Computed values

orthorhombic CoRuSiP (space group #31), (120) surface plane, nonmagnetic calculation by DFT-r2SCAN → surface energy σ 2.11 J/m^2
tetragonal CsLiTe (space group #129) by r2SCAN+rVV10 → density ρ 4.29 g/cm^3, signed distance to the hull of all other phases (positive above) -54 meV per atom, cohesive energy of the solid 2.91 eV/atom
trigonal ZnBeSe2 (space group #156) by DFT-r2SCAN → density ρ 4.83 g/cm^3, signed distance to the hull of all other phases (positive above) 48 meV per atom, cohesive energy of the solid 3.43 eV/atom
cubic ZrNiSb (space group #216) by DFT-r2SCAN → calculated band-gap energy 0.00 eV
ScMoB4 (space group Pbam) by DFT-HSE06 → calculated band-gap energy 0.45 eV
orthorhombic DyRuSi2 (space group #63), neutral Dy vacancy (V_{Dy}) by DFT-r2SCAN (remark: 4f moments left out) → ΔM_tot per vacancy 0.00 μ_B
LiMgB13C (space group Ima2) by DFT-r2SCAN → formation energy per atom -0.22 eV/atom
triclinic Na2Sn3O7 (space group #2) by DFT-r2SCAN → density ρ 5.04 g/cm^3, signed distance to the hull of all other phases (positive above) 58 meV per atom, cohesive energy of the solid 4.49 eV/atom